Computed values

## Sc$_{2}$InS (space group R-3m), +3% uniaxial strain along [1-100]
AM05 results
electronic density of states near the Fermi level (within about 0.2 eV): 0.501 states/eV per atom
mean Fermi speed: 3.936 10⁵ m/s
energy relative to the unstrained structure: 5.284 meV per atom
σ$_{uniaxial}$ (tensile > 0): 2.744 GPa

## Fe$_{3}$Ni (space group Immm), on the lattice of Fe3Pt
GGA-PBEsol results
electronic density of states near the Fermi level (within about 0.2 eV): 1.043 states/eV per atom
mean Fermi speed: 2.507 10⁵ m/s
DOS spin polarization near E$_{F}$: -68.04 %
maximum local spin moment: 2.691 μ_B
E$_{MAE}$ (easy axis > 0): -0.032 meV per atom
MAE density (easy axis if positive): -0.410 MJ/m³

## Hf$_{3}$RuRh$_{2}$ (space group P4/mmm), at 16 GPa
r²SCAN results
electronic density of states near the Fermi level (within about 0.2 eV): 0.632 states/eV per atom

## FePt$_{2}$Zn (space group P4/mmm), -1.2% biaxial strain in the (001) plane
GGA-PBEsol results
electronic density of states near the Fermi level (within about 0.2 eV): 0.485 states/eV per atom
mean Fermi speed: 5.704 10⁵ m/s
DOS spin polarization near E$_{F}$: -36.52 %
maximum local spin moment: 2.936 μ_B
orbital contribution to the magnetic moment of the most magnetic element: 0.069 μ_B
energy relative to the unstrained structure: 3.466 meV per atom